mBEEF predicts that ZrCu2Hg (space group Fm-3m) has an electronic DOS in a window of about ±0.2 eV centered on the Fermi energy of 0.322 states/eV per atom and a Fermi velocity averaged over the Fermi surface of 5.921 10⁵ m/s. HSE gives La4O (space group Pm-3m) a bulk modulus B_0 of 46 GPa.